Calculated properties

formula, space group, system, functional, remark, γ_surf [J m⁻²]
Pd1 Sr1 Te1, I41md, "(110) facet, 4.7 Å thick layer", PET-OMAD-S (machine-learned potential), -, 0.58
Co2 Ir1, C2/m, "(001) facet, 5.8 Å thick layer", r²SCAN, doubtful: it includes the strain energy of another functional's geometry, 2.33